Calculated properties

Task: estimate the PBEsol result for the (101) face of L10 PdPt (t_film = 13.5 Å).
Answer: specific surface energy 1.79 J m⁻²

Task: estimate the PBEsol result for the (110) face of Mn2AuAl (Pmmm, No. 47) (t_film = 9.0 Å).
Answer: specific surface energy 1.51 J m⁻²

Q: What does rVV10 give for the (100) surface of PtNiSi2 (Pmn21) (7.0 Å film) (remark: doubtful: it includes the strain energy of another functional's geometry)?
A: The specific surface energy is 1.71 J m⁻².

Task: estimate the LDA result for the (001) face of cupric sulfide (CuS) (Cmcm, No. 63) (t_film = 21.1 Å).
Answer: specific surface energy 0.84 J m⁻²

Task: estimate the PBEsol result for the (11-20) face of In2Bi (P63/mmc, No. 194) (t_film = 10.8 Å).
Answer: specific surface energy 0.42 J m⁻²

Task: estimate the PBE result for the (100) face of YIr2Si2 (I4/mmm, No. 139) (t_film = 6.0 Å) (remark: doubtful: it includes the strain energy of another functional's geometry).
Answer: specific surface energy 2.03 J m⁻²

Task: estimate the LDA result for the (10-10) face of BaTl2 (P63/mmc, No. 194) (t_film = 18.2 Å) (remark: doubtful: it includes the strain energy of another functional's geometry).
Answer: specific surface energy 0.98 J m⁻²

Q: What does PET-MAD-S 1.6 (machine-learned potential) give for the (10-10) face of wurtzite magnesium selenide (P63mc, No. 186) (t_film = 11.0 Å)?
A: The specific surface energy is 0.49 J m⁻².

Task: estimate the LDA result for the (110) face of NiCuAl (F-43m, No. 216) (t_film = 3.9 Å) (remark: doubtful: it includes the strain energy of another functional's geometry).
Answer: specific surface energy 1.60 J m⁻²

Q: What does PBEsol+D3 give for the (010) face of AlGaPAs (Pmc21, No. 26) (t_film = 13.6 Å) (remark: doubtful: it includes the strain energy of another functional's geometry)?
A: The specific surface energy is 0.79 J m⁻².

Q: What does r²SCAN+D3(BJ)-ATM give for the (100) face of tetragonal strontium titanium oxide (t_film = 11.1 Å)?
A: The specific surface energy is 1.36 J m⁻².

Q: What does PBEsol give for the (10-10) surface of Co2NiSi6 (P-3m1) (9.8 Å film)?
A: The specific surface energy is 2.13 J m⁻².